DFT results

crystal	symmetry	system	theory	remark	result
SrAu2SnSe4	I222	(010) surface, 7.9 Å film	DFT-r2SCAN	-	electron affinity χ 4.18 eV
orthorhombic BaRu2Ge2	No. 70	-	AM05	doubtful: it includes the strain energy of another functional's geometry	E_f -0.40 eV atom⁻¹
NaCl-type plutonium bismuthide	-	-	DFT-r2SCAN	not the ground state	total magnetic moment per atom 2.53 μB per atom
V2S	P4/nmm	sheet, 2 layers	DFT (LDA)	-	vacuum work function 4.58 eV
rhombohedral SnZnGe2O6	No. 146	neutral O vacancy (V_O) (2-fold site), 40-atom supercell, referenced to the pure elements	DFT (LDA)	doubtful: it includes the strain energy of another functional's geometry	formation energy E_f 3.62 eV
hexagonal CoPtNi6	No. 187	neutral Pt-on-Ni antisite (Pt_Ni) (site 1 of 2), supercell size: 24 atoms	DFT-PBEsol	-	DOS near E_F (about ±0.4 eV) 1.465 states/eV per atom; near-E_F spin polarization -63.66 %; total spin magnetic moment of the cell 17.87 μB; maximum site-projected spin moment 1.893 μB
orthorhombic TaNbCo	No. 69	substitutional Ir on the Co site (Ir_Co), 1/12 substitution	DFT-PBEsol	-	energy of substitution -0.44 eV
trigonal Ba3ScSn2O9	No. 164	substitutional F on the O site (F_O) (next to 2 Sn), 1/18 substitution	DFT-PBEsol	-	DOS near E_F (about ±0.4 eV) 0.474 states/eV per atom